Calculated properties

The etch step CF3I(g) → CF2 (on 1 Al) + F (on 1 Al) + I (on 1 Al), where the CF2 is held only through its F, with no bond from its C to the surface (CF3I breaking its C-I bond) on AlN(10-10) (clean surface) (A_cell = 0.93 nm²) was studied in transition-state theory on rev-vdW-DF2//r2SCAN+rVV10 (remark: not checked against measurements), where its log10 of the rate of passage through the TS in s⁻¹ per free site from the gas-phase reactant at 1 Torr and 250 °C equals 2.5, its log10 of the rate of passage through the TS in s⁻¹ per free site from the gas-phase reactant at 1 Torr and 600 °C equals 2.2, its decadic logarithm of the barrier-crossing rate constant in s⁻¹ from the adsorbed state at 25 °C equals -2.9, its decadic logarithm of the barrier-crossing rate constant in s⁻¹ from the adsorbed state at 250 °C equals 3.8 and its decadic logarithm of the barrier-crossing rate constant in s⁻¹ from the adsorbed state at 600 °C equals 7.3.
Within binary-encounter-Bethe (BEB) theory on G0W0 levels//ωB97X-D3(BJ), gaseous Sn(O2CH) (name: (formato)tin) (remark: not checked against measurements) is found to have a total EI cross section (50 eV) of 9.04 Å², a total EI cross section (70 eV) of 9.41 Å², a total EI cross section (100 eV) of 9.10 Å², a total EI cross section (200 eV) of 7.24 Å², a total EI cross section (500 eV) of 4.29 Å² and a total EI cross section (1000 eV) of 2.61 Å².
Within harmonic transition-state theory on r2SCAN+rVV10//rev-vdW-DF2, the CH3CH2I* → CH2CH2I* + H* step on the (111) facet of Rh precovered with 1.3 hfac per nm² (1.57 nm² cell, hfac: hexafluoroacetylacetonate) (remark: the same calculation in rev-vdW-DF2 missed its lab check on clean surfaces' barriers; any barrier to entering the layer is left out; the slab's lower magnetic state isn't used; further bonds break past the saddle) is found to have a log10 of the unblocked reaction probability per gas-surface encounter at 300 °C (no blocking by the layer) of 0.0.
An ordered monolayer of the thiol C10H5F17S (R-SH → RS* + ½ H2, R = 1H,1H,2H,2H-perfluorodecyl) on pristine (110) face of NiAl was studied in BEEF-vdW on rev-vdW-DF2 geometries (remark: this kind of calculation missed its lab check), where its surface coverage that minimizes the energy per molecule (out of 2.47, 2.89 and 3.46) equals 2.47 molecules/nm².
Within HSE06 ΔSCF on r2SCAN+rVV10 geometries, an N atom (in H3N2Ni; bonded to H, N and Ni; accepting an H bond from O) of the adsorbed product of the step O-Ni(acac)* + N2H4 → O-Ni(NHNH2)* + Hacac (earlier: Ni(acac)2 binds at O-H and loses acac as Hacac) on α-cristobalite SiO2(101) with 4.9 single silanols per nm² (coverage 0.61 per nm²) (remark: its lab check passed, but had no case like this; the product may have lower forms) is found to have a N 1s core ionization energy (relative to the vacuum level of the surface with no adsorbate, calibrated using one experimental peak) of 405.75 eV.
An O atom (bonded to 2 In and 2 Zn; 3.34 Å from the defect) at an O vacancy (charge 0; the missing O was bonded to 3 In and 1 Zn; nearest metals In at 1.7 Å, In at 2.2 Å, Zn at 2.3 Å, In at 2.7 Å and Zn at 3.4 Å) in amorphous ternary oxide containing indium and zinc in a mole ratio of 2 to 1 was studied in LAK on r2SCAN geometries (remark: such values missed their lab check; a learned potential made the glass; it may ionize in a larger cell), where its NQCC C_Q for ¹⁷O equals 2.00 MHz.
a shorted capacitor of tetragonal (P4mm) BaTiO3 (001) on SrO-ended SrRuO3(001) and under TiN(001) (17 cation planes thick, ending in TiO2, cubic perovskite SrRuO3 and rock-salt TiN strained to fit the film, abrupt single-domain model, polarized away from the top interface, planes counted from the interface that the polarization points away from) was studied in r2SCAN+rVV10 (remark: not checked against measurements; the top electrode is strained by up to 6.1%), where its N(EF) in cation plane 13 equals 0.00088 per eV per cation, its N(EF) in cation plane 14 equals 3.1e-05 per eV per cation, its N(EF) in cation plane 15 equals 0.0036 per eV per cation, its N(EF) in cation plane 16 equals 0.0015 per eV per cation and its N(EF) in cation plane 17 equals 0.073 per eV per cation.
The band of the Ir-C stretch of CH3 bonded to Al and Ir (one mode per cell) at the reacting site before the step Cl* + AlMe2* → AlMe2Cl (earlier: AlMe2Cl monomer dissociates at its bond to Cl) on bare (111)-oriented Ir (1.0 nm² per periodic cell) was studied in rev-vdW-DF2, where its mean bond distance of the stretching bonds equals 2.172 Å.
the step SiH3Cl* → SiH3* + Cl* on Cp-precovered CoSi(100) (Co/Si termination, 1.9 Cp nm⁻²) (slab cell with a surface area of 1.56 nm²) was studied in harmonic transition-state theory on RPBE//rev-vdW-DF2 (remark: it may split as it lands; the barrier may be too high, as the path starts above the reactants' lowest state), where its log10 of the rate constant of the forward reaction in s⁻¹ at 200 °C equals 6.6, its log10 of the rate constant of the forward reaction in s⁻¹ at 300 °C equals 7.7 and its log10 of the rate constant of the forward reaction in s⁻¹ at 400 °C equals 8.5.
An O atom (bonded to 3 In and 1 Ga; 2.84 Å from the defect) at an O vacancy (charge +2; the missing O was bonded to 3 In; nearest metals In at 2.5 Å, In at 2.6 Å, In at 2.9 Å, Ga at 3.1 Å and In at 3.2 Å) in amorphous ternary oxide containing indium and gallium in a mole ratio of 3 to 1 was studied in r²SCAN (remark: such values missed their lab check; a learned potential made the glass; includes a lasting rearrangement of the glass), where its NQCC C_Q for ¹⁷O equals -2.04 MHz and its EFG asymmetry parameter η equals 0.76.
The recoil ejection of HfF from the surface of rearranged form of bare monoclinic HfO2(001), then modified (O replaced by 2 F: 0.9 per nm²) (kick along the outward normal to the group HfF as a whole with ligands that it shared with its neighbours, which has 6 Hf-O and 1 F-Hf bonds to the surface and whose Hf lies 1.42 Å below the highest atom, 1.06 nm² cell at 0 K, one trajectory after a recoil of 23.85 eV) was studied in r2SCAN molecular dynamics, where its change in potential energy ΔU at t = 10.56 fs equals 2.19 eV, its change in potential energy ΔU at t = 22.54 fs equals 4.19 eV, its change in potential energy ΔU at t = 35.19 fs equals 5.68 eV, its change in potential energy ΔU at t = 48.82 fs equals 8.92 eV, its change in potential energy ΔU at t = 64.29 fs equals 11.10 eV and its change in potential energy ΔU at t = 80.13 fs equals 12.46 eV.
Within a mean-field microkinetic model on r2SCAN+rVV10//rev-vdW-DF2 (worse than guessing on published processes), thermal ALD of Mo5Si3 on Si-terminated Mo5Si3(110) from MoI4, then Si2H6 (doses: 10 Pa for 2 s then 100 Pa for 10 s, with 5 s purges) (remark: this model missed its lab check; growth from the precursor alone may be false; some by-products' volatility is assumed; no growth of Mo5Si3; that may be false, as this functional puts deposition too far uphill) is found to have a net Mo growth per cycle at 400 °C of 0.0091 atoms/nm² and a net Si growth per cycle at 400 °C of 0.018 atoms/nm².
GaN, layered hexagonal, buckling suppressed by constraint, cation-site dopants Zn (16.7%) and Hf (16.7%) (in-plane cell vectors of the wurtzite phase's (0001) plane scaled by +2% biaxial strain, one special quasi-random Ga32Zn8Hf8N48 cell) was studied in r2SCAN+rVV10, where its average Bader charge of Ga equals 1.69 e, its average Bader charge of Zn equals 1.12 e, its average Bader charge of Hf equals 2.36 e and its average Bader charge of N equals -1.70 e.
Within PBEsol, S randomly substituted for N in cubic TiN in Fm-3m, No. 225 (2.9 defects per 100 lattice sites, i.e. 6% of the N sublattice) is found to have an atomic RMSD from ideal lattice sites of 0.09 Å and a maximum principal strain across cells, referenced to the volume-matched perfect crystal, with an uncertainty of up to 2 percentage points of 0.2 %.
Cl + Pt(CH3)2(CO)2 → HCl + Pt(CH2)(CH3)(CO)2 (abstraction, gas phase) was studied in transition-state theory with Eckart tunneling on r2SCAN-D4//ωB97X-D3(BJ) (remark: not checked against measurements; overstated, as the saddle lies below the reactants), where its log10 of the high-pressure-limit rate constant (cm³ molecule⁻¹ s⁻¹) at 100 °C equals -9.4, its log10 of the high-pressure-limit rate constant (cm³ molecule⁻¹ s⁻¹) at 200 °C equals -9.4, its log10 of the high-pressure-limit rate constant (cm³ molecule⁻¹ s⁻¹) at 300 °C equals -9.3 and its log10 of the high-pressure-limit rate constant (cm³ molecule⁻¹ s⁻¹) at 400 °C equals -9.3.
solid Fe2(C2H4OSe2)(CO)6 (C2H4OSe2 has SMILES [Se-]COC[Se-]) (molecular crystal, space group P21, 2 formula units per primitive cell, an ordered model of a disordered crystal) was studied in rev-vdW-DF2 (remark: this method missed its lab check on differences between like compounds; melting and decomposition are ignored; this method overstates metal-organics' vapor pressures, on average over tenfold; this functional's sublimation energies depend on the pseudopotentials), where its log10 vapour pressure (Pa) at 25 °C equals -0.7, its log10 vapour pressure (Pa) at 75 °C equals 1.8, its log10 vapour pressure (Pa) at 125 °C equals 3.7 and its solid–vapour equilibrium temperature at 1 Torr equals 355 K.
the gas-phase ligand exchange RuH3(O)F + SiH4 → RuH4(O) + SiH3F was studied in ωB97X-D3(BJ) (remark: a species has a lower, rearranged form), where its Ru–F bond distance (reacting bond, first reactant) equals 1.88 Å, its MBO(Ru–F) for the reacting bond in the first reactant equals 0.72 and its Hirshfeld partial charge on the Ru atom of the first reactant equals 0.62 e.
A strontium-for-aluminum substitution (Sr_Al) in zincblende AlP in F-43m, No. 216 was studied in r²SCAN, where its number of unpaired electrons in the +1 charge state equals 0.0, its number of unpaired electrons in the 0 charge state equals 1 and its number of unpaired electrons in the -1 charge state equals 0.0.
Within transition-state theory with Eckart tunneling on PW6B95-D3(BJ)//ωB97X-D3(BJ), the gas-phase abstraction reaction of RhCl(CO)2 with GeH3 to give Rh(CO)2 and GeH3Cl (remark: not checked against measurements; in ωB97M-V at 300 °C it's limited by collisions, so only an upper bound; overstated, as the saddle lies below the reactants) is found to have a log10 of the high-pressure-limit rate constant (cm³ molecule⁻¹ s⁻¹) at 100 °C of -9.5, a log10 of the high-pressure-limit rate constant (cm³ molecule⁻¹ s⁻¹) at 200 °C of -9.5, a log10 of the high-pressure-limit rate constant (cm³ molecule⁻¹ s⁻¹) at 300 °C of -9.4 and a log10 of the high-pressure-limit rate constant (cm³ molecule⁻¹ s⁻¹) at 400 °C of -9.4.
Within ωB97M-V/SMD//B3LYP-D4, the first transition state in the aqueous cleavage of the Ti-O bond of TiF3-OSi(OH)3 (a cluster model of a silicate of Ti) by HF2⁻ (3 further explicit waters, etchant at 1 mol/L, a path on which the metal first binds the new group; at this point: Ti-F forms and H transfer) is found to have a Ti–O(leaving group) Wiberg bond index of 0.93, an intrinsic atomic orbital partial charge on the central titanium atom of 1.65 e, a leaving O atom charge (IAO) of -0.88 e and a Wiberg bond index of the forming Ti–F bond of 0.06.
Within DD-r2SCAN, Co on Ti's site in anatase TiO2 in I41/amd (net spin 3 μB at charge +2 and 2 μB at charge +1, in a metastable form at charge +2) (remark: the same atoms are lower as another defect; such values missed their lab check) is found to have a ħω_eff, charge state q = +2, along the +2/+1 configuration coordinate of 35 meV, a Franck–Condon shift dFC in charge state +1, from the geometry of charge state +2 of 1.07 eV, a SHR in charge state +1, from the geometry of charge state +2 of 24, a ħω_eff, charge state q = +1, along the +2/+1 configuration coordinate of 39 meV and a full width at half maximum of the emission band at 0 K for electron capture at charge +2 of 0.53 eV.
Within r2SCAN-D4//ωB97X-D3(BJ), the reactant complex of the gas-phase protolysis Ir(Me-amd)(CO)2 + HCOOH → Ir(HCOO)(CO)2 + HMe-amd (singlet; HMe-amd: N,N'-dimethylacetamidine, Me-amd: N,N'-dimethylacetamidinate) (remark: not checked against measurements) is found to have an enthalpy minus the summed enthalpies of the isolated reactants, all at 298 K of -45.3 kJ/mol.
A nitrogen monovacancy complexed with a cadmium-for-gallium substitution (V_N–Cd_Ga) in hexagonal GaN (charge +2, atom: N with 3 Ga at 1.89 to 1.93 Å and 1 Cd at 2.14 Å, 2.1 Å from the defect) was studied in r²SCAN, where its QTAIM atomic charge of N in the ground state equals -1.55 e and its defect-induced change in the Bader charge on nitrogen equals 0.06 e.
Within rev-vdW-DF2, Al(N(CH3)2)2(acac) adsorbed on Al/Cu-terminated η2-CuAl(001) (axes b < c < a) (acac: acetylacetonate) (remark: this method missed its lab check) is found to have an adsorption energy (negative values indicate binding) of -3.17 eV and a formation energy with Al(s), CH4(g), H2O(g), NH3(g) and H2(g) as reference species of 3.63 eV.
An In atom (bonded to 6 O; 3.99 Å from the defect) at an O vacancy holding two H (charge 0; as two H on metals; the missing O was bonded to 3 In and 1 Zn; nearest metals In at 1.7 Å, Zn at 2.3 Å, In at 2.4 Å, In at 2.7 Å and In at 3.6 Å) in amorphous ternary oxide containing indium and zinc in a mole ratio of 1 to 3 was studied in r²SCAN (remark: such values missed their lab check, which had only other elements; a learned potential made the glass), where its ¹¹⁵In quadrupole coupling C_Q (eQV_zz/h) equals -170 MHz and its EFG asymmetry parameter η equals 0.57.
the aqueous cleavage of the Si-Si bond of SiH2(NH2)-SiH3 (a cluster model of silicon-rich nitride) by F⁻ (extra explicit waters: 3, etchant: 1 M, mechanism: associative) was studied in DLPNO-CCSD(T)/CBS//B3LYP-D4 plus ωB97M-V/SMD solvation (remark: this method missed its lab check), where its Δ‡G at 25 °C (greatest increase from the reactants or any preceding local minimum) equals 78.3 kJ/mol and its decadic logarithm of the Eyring–Polanyi rate per bond in s⁻¹ at 25 °C with etchant at 1 mol dm⁻³ equals -0.9.
an intermediate of the gas-phase ligand exchange NbHF4 + BH3 → NbH2F3 + BH2F (singlet, with both the old and the new bonds) was studied in ωB97X-D3(BJ), where its S − S(separated reactants) at 298 K and 1 bar equals -148.9 J/(mol K), its r_Nb–B (extra reactant–reactant bond) equals 2.57 Å, its Mayer bond order of the additional Nb–B bond between the two reactants equals 0.24 and its net Hirshfeld charge on the first reactant moiety equals 0.12 e.
Within LDA, layered hexagonal (held flat) ZnO with Ca on 16.7% of the cation sites (stress-free, one quasi-random Zn40Ca8O48 cell) (remark: not checked against measurements) is found to have an a lattice parameter of 3.450 Å and a lattice constant c of 4.475 Å.
gaseous Fe(CO)2 (name: dicarbonyliron) was studied in G0W0@ωB97X-D3(BJ)//ωB97X-D3(BJ) (remark: not checked against measurements), where its negative of the energy of occupied level 7 relative to vacuum, counted from the highest, degenerate levels grouped equals 16.0 eV, its negative of the energy of occupied level 8 relative to vacuum, counted from the highest, degenerate levels grouped equals 16.1 eV, its negative of the energy of occupied level 9 relative to vacuum, counted from the highest, degenerate levels grouped equals 19.1 eV and its negative of the energy of occupied level 10 relative to vacuum, counted from the highest, degenerate levels grouped equals 35.0 eV.
an added Al atom in a-Al2SiO5 (defect charge 0, energetically preferred site of each cell, arithmetic mean over cells) was studied in DD-PBE0 on r2SCAN geometries (remark: not checked against measurements; a learned potential made the glass; charge or spin leaves the guest in some cells), where its incorporation energy relative to an isolated Al atom equals -2.12 eV.
Within PBEsol on rescaled r2SCAN geometries, a free-standing (001) slab, 3.21 nm thick, of tetragonal TiAl3 in I4/mmm, No. 139 (Al3Ti-type (D022), 15 atomic planes, Al-terminated top and bottom) (remark: not checked against measurements) is found to have an energy per atom relative to the bulk crystal at 0 K (excess atoms referenced to Al metal) of 0.083 eV/atom and an excess energy per unit nominal surface area at 0 K with metallic aluminum as the reference for surplus atoms of 1.36 J/m2.
Within r2SCAN on HSE06 geometries, Al on La's site next to Zr on La's site in hexagonal La2O3 in P-3m1 (charge 0, spin 1/2, about Cs symmetry, nucleus: Zr with 5 O at 2.05 to 2.34 Å and 1 Al at 3.12 Å, part of the defect and with the most spin) (remark: this charge is never the stable one) is found to have a Voronoi atomic spin population ρ of 0.443 electrons.